1. non-crystalline SiO$_{2}$ carrying 4.1 Si-CH$_{3}$ terminations per nm² of surface, F atom (in F2N; bonded to N; one of 2 alike) of reacted NF3 (split into CH3F2N (with CH3 from the slab, with no bond to the surface) and F (on Si)), coverage 0.69 per nm²: PBEsol ΔSCF on r2SCAN+rVV10 geometries (remark: not checked against measurements; one small patch, and a learned potential made the glass; other products may be lower) E$_{B}$(F 1s) − E$_{B}$(F 1s, F bonded to N in NF$_{3}$ gas) -2.30 eV
2. HfO$_{2}$($\bar{1}$11) (monoclinic, clean surface), F atom (in C5HF6O2; bonded to C, and to Hf of the surface) of reacted hexafluoroacetylacetone (enol) (split into C5HF6O2 (on Hf) and H (on O)), coverage 0.76 per nm²: r2SCAN ΔSCF on r2SCAN+rVV10 geometries (remark: not checked against measurements; other products may be lower) ΔE$_{B}$(F 1s) vs. Hhfac(g) (F bound to C, 1.34 Å from its heavy neighbor) -0.76 eV, initial-state part of the F 1s shift (relative to F bonded to C in gaseous Hhfac, 1.34 Å from its heavy neighbour) 0.82 eV, final-state (screening) part of the F 1s shift (relative to F bonded to C in gaseous Hhfac, 1.34 Å from its heavy neighbour) -1.58 eV
3. hydroxylated α-Al$_{2}$O$_{3}$(0001) termination with 15.3 μ-OH/nm², F atom (bonded to Ti; accepting 2 H bonds from O; one of 2 alike) of intact adsorbed TiF4, coverage 0.73 per nm²: HSE06 ΔSCF on r2SCAN+rVV10 geometries (remark: not checked against measurements) E$_{B}$(F 1s) − E$_{B}$(F 1s, F bonded to Ti in TiF$_{4}$ gas) -3.77 eV